We ran r2SCAN meta-GGA on Mn3Tl2Se4 (space group P42/mcm) and found that its volume per atom is 26.3 A^3/atom.
We ran r2SCAN meta-GGA on Co2FeTi (space group P4/mmm) and found that its magnetic moment is 1.43 Bohr magnetons per atom.
When Pa2Ti (space group P-3m1) is calculated with optB86b-vdW, the ΔHf is 0.14 eV per atom.
We ran r2SCAN+U on Al2Ni3ZnO8 (space group Cm) and found that its volume per atom is 9.6 A^3/atom.
When Sn2Hg2Ba (space group P4/nmm) is calculated with r2SCAN meta-GGA, the computed band gap is 0.00 eV.
When LiMnNbTe4 (space group I-4) is calculated with r2SCAN meta-GGA, the magnetic moment is 0.00 Bohr magnetons per atom.
When SnFe2MnS6 (space group P-3m1) is calculated with r2SCAN meta-GGA, the ρ is 3.70 g cm⁻³ and the cohesive energy of the solid is 3.98 eV per atom.
When Cs2GeF6 (space group Fm-3m) is calculated with HSE06 hybrid DFT, the computed band gap is 8.74 eV.
We ran DFT (PBE) on CrHgCs2S4 (space group I-4) and found that its magnetic moment is 0.25 Bohr magnetons per atom.
We ran DFT (PBE) on Ga8Ni7 (space group R3) and found that its magnetic moment is 0.00 Bohr magnetons per atom.
We ran r2SCAN+U on NiInF6 (space group P312) and found that its ρ is 4.85 g cm⁻³ and its formation energy ΔEcp relative to the most competing phases is 37 meV per atom.
We ran r2SCAN meta-GGA on Au3Pt9Fe4 (space group P4/mmm) and found that its ΔHf is -0.20 eV per atom.
We ran r2SCAN+rVV10 on NaAgI2 (space group I-42d) and found that its ρ is 4.65 g cm⁻³ and its cohesive energy of the solid is 2.60 eV per atom.
We ran r2SCAN+rVV10 on SrLi4P2 (space group R-3m) and found that its ρ is 2.38 g cm⁻³, its formation energy ΔEcp relative to the most competing phases is -13 meV per atom and its cohesive energy of the solid is 3.18 eV per atom.
When TiCuY2O6 (space group P21/c) (element: Cu) is calculated with PBEsol+U+V (U and V by linear response), the maximum local magnetic moment (PBEsol+U+V) is 0.68 μB.
When BeBaP2O7 (space group C2) is calculated with r2SCAN meta-GGA, the computed band gap is 6.50 eV.